DFT results

RPBE run on Sr2HfRuO6 (I4/m, no. 87), +2.4% [100] uniaxial strain, lateral dimensions fixed finished: mean density of states in a window of roughly ±0.2 eV centred on EF = 0.297 states/eV per atom, electron spin polarization in an energy window around EF = -99.42 %, largest atomic spin magnetic moment = 1.380 μB, strain energy = 5.727 meV atom⁻¹, uniaxial normal stress (compression negative) = 5.537 GPa
revTPSS run on Ta2Rh (I4/mcm, no. 140) finished: mean density of states in a window of roughly ±0.2 eV centred on EF = 0.716 states/eV per atom